crystal  space group  case  functional  calculated electronic band gap [eV]
(001)-oriented ZnSi₂O₅ surface  Cmcm  9.7 Å thin film  DFT-r2SCAN  3.76
ordered LaAgSi₀.₅Sn₀.₅  P3m1  -  SG4  0.00
(110)-oriented CsLiSeO₄ surface  F4̄3m  14.4 Å thin film  r2SCAN+rVV10  4.34
In5NP4  R3m  (11-20) surface, 4.0 Å film  HISS  2.83
CaRhBi  Pnma  (100) surface, 7.3 Å film  HSEsol  0.00
KTlAu2Te2  P-3m1  (11-20) surface, 7.0 Å film  DFT-HSE06  1.64
lanthanum yttrium gallium oxide LaYGa₂O₆  R32  -  DFT-HSE06  5.68
HfSn₄S₉Se  Cm  -  SG4  0.58
titanium indium sulfide Ti₃InS₆  R3̄  (112̄0) surface, 5.8 Å thin film  rev-vdW-DF2  0.00
Y3Rh2PdIn3  P-62m  (10-10) surface, 12.9 Å film  SCAN+rVV10  0.00
(100)-oriented CsHO surface  Pnma  8.8 Å thin film  HISS+SOC  4.62
TeS  C2  -  GW (G0W0@HSE06)  1.48